First-principles data

compound  space group  functional  elastic constant C12 [GPa]  elastic constant C44 [GPa]  largest local magnetic moment (spin contribution) [μ_B]  Poisson's ratio from the Hill-averaged bulk and shear moduli
TiIrCoCu intermetallic  F-43m  r²SCAN  185.7  106.3  1.444  0.385
quaternary Heusler CoFeCrGe  -  PBEsol  228.4  138.9  1.659  0.375